Computed values

| Formula | Space group | Case | Theory | Remark | Result | lab value |
|---|---|---|---|---|---|---|
| tetragonal Sn5Au8PtMg9Ge4 | #119 | - | DFT-r2SCAN | - | density ρ 8.42 g/cm³; decomposition energy ΔEd (compound minus competing phases) 31 meV atom⁻¹; cohesive energy 3.41 eV atom⁻¹; DOS at EF 0.36 per eV per atom | - |
| tetragonal GaMo2Si3 | #99 | - | DFT-r2SCAN | - | formation energy per atom -0.33 eV atom⁻¹ | - |
| hexagonal Ca3SbN | #194 | - | DFT-r2SCAN | - | density ρ 3.64 g/cm³; decomposition energy ΔEd (compound minus competing phases) 21 meV atom⁻¹; cohesive energy 3.99 eV atom⁻¹ | - |
| orthorhombic Co4Fe5Si | #65 | - | DFT-r2SCAN | - | rigidity modulus 114 GPa; elastic modulus (E) 287 GPa | - |
| trigonal Cd2Hf3B4 | #164 | - | DFT-r2SCAN | - | Wulff-shape surface energy Σγ_hkl A_hkl/ΣA_hkl 1.60 J/m²; dominant facet family's share of the equilibrium crystal shape (ECS) area 47 %; flatness of the Wulff construction 2.14; elongation of the Wulff polyhedron 1; sphericity (Wulff construction) 0.84; E_f of a 5 nm nanoparticle -0.528 eV atom⁻¹ | - |
| Na2LiNbO4 | P2/c | - | DFT-r2SCAN | - | energy gain on self-trapping of an excess electron 0.84 eV; energy of the self-trapped electron level below the conduction band edge 2.09 eV; E_CBM − E_level for an electron self-trapped on niobium 2.09 eV | - |
| hexagonal In2Pt3 (0001) | #194 | - | DFT-r2SCAN | - | workfunction 4.78 eV | - |
| Ir3Si5 | P21/c | - | DFT-r2SCAN | - | rigidity modulus 119 GPa; elastic modulus (E) 298 GPa | - |
| triclinic GdBi11O30S6 (001) | #1 | - | DFT-r2SCAN | may be polar | surface energy per unit area 0.47 J/m² | - |
| tetragonal TiBa3S5 | #140 | - | DFT-r2SCAN | - | formation energy per atom -2.20 eV atom⁻¹ | - |
| trigonal Th2YKO6 | #164 | - | DFT-r2SCAN | - | density ρ 7.24 g/cm³; decomposition energy ΔEd (compound minus competing phases) 118 meV atom⁻¹; cohesive energy 6.99 eV atom⁻¹ | - |
| tetragonal Bi3Ba7 (110) | #139 | - | r2SCAN+rVV10 | - | surface energy per unit area 0.40 J/m² | - |
| monoclinic CdSr2TeO6 | #14 | - | r2SCAN+rVV10 | - | rigidity modulus 54 GPa; elastic modulus (E) 143 GPa | - |
| rhombohedral AcNaTe2 (0001) | #166 | - | r2SCAN+rVV10 | - | surface energy per unit area 0.38 J/m² | - |
| rhombohedral Re5WSc3 | #166 | - | DFT-r2SCAN | - | bulk modulus K 231 GPa | - |
| tetragonal Sc4Y3NaSi3Te | #129 | - | DFT-r2SCAN | the magnetic order is undecided | magnetic moment 0.27 Bohr magnetons per atom | - |
| Bi2HgO4 | P21/c | - | r2SCAN+rVV10 | - | rigidity modulus 21 GPa; elastic modulus (E) 53 GPa | - |
| hexagonal HgPt4La (10-10) | #186 | - | DFT-r2SCAN | - | surface energy per unit area 1.30 J/m² | - |
| cubic MgLi2Cl4 (100) | #227 | - | DFT-r2SCAN | - | surface energy per unit area 0.27 J/m² | - |
| monoclinic K2BaV2P4O16 | #12 | - | r2SCAN+U | the magnetic order is undecided | magnetic moment 0.00 Bohr magnetons per atom | - |
| hexagonal WTeSe | #186 | - | r2SCAN+rVV10 | - | cell volume per atom 23.0 Å³ per atom | - |
| orthorhombic AlCdCsTe3 | #20 | - | r2SCAN+rVV10 | - | magnetic moment 0.00 Bohr magnetons per atom | - |
| CdS2 | Pnnm | - | r2SCAN+rVV10 | - | magnetic moment 0.00 Bohr magnetons per atom | - |
| Ni2CuZn2Ga | P4/mmm | (103) surface, no spin | DFT-r2SCAN | - | workfunction 4.82 eV | - |
| orthorhombic GaCu2Sr2 (110) | #71 | - | DFT-r2SCAN | - | surface energy per unit area 0.60 J/m² | - |
| β-GaAgO2 | - | - | DFT-HSE06 | - | electron complexity factor (HSE06) 1; smallest principal electron effective mass (HSE06) 0.26 m₀; effective mass m* of electrons along the axis of largest mass from the HSE06 hybrid functional 0.31 m₀; assured electron complexity factor (HSE06) 1; assured conduction-band density of states effective mass at the HSE06 level 0.28 m₀; smallest vertical energy difference, up to 5 eV, between the electron band and the next band near the conduction band edge in HSE06 3.89 eV | - |
| orthorhombic MgK2GeS4 | #70 | - | r2SCAN+rVV10 | - | rigidity modulus 9 GPa; elastic modulus (E) 23 GPa | - |
| KHf2TiN4 | R3m | - | DFT-r2SCAN | - | cell volume per atom 12.6 Å³ per atom | - |
| orthorhombic Nd2BaS4 | #62 | - | r2SCAN+rVV10 | - | density ρ 4.92 g/cm³; decomposition energy ΔEd (compound minus competing phases) -25 meV atom⁻¹ | density = 4.83 g/cm³ (CaFe2O4 type, X-ray density) |
| ZnCN2 | P4122 | - | the study of doping limits (r2SCAN, against HSE06's band edges) | - | p-type dopability limit above the valence band edge 0.69 eV; n-type doping limit (E_CBM − EF) 0.07 eV | - |
| orthorhombic Cd12Hg2Au6Pd5Rh2 | #65 | - | DFT-PBEsol | - | density ρ 12.91 g/cm³; DOS at EF 0.36 per eV per atom | - |
| hexagonal AlRe3HfSc (10-11) | #186 | - | DFT-PBEsol | - | surface energy per unit area 2.80 J/m² | - |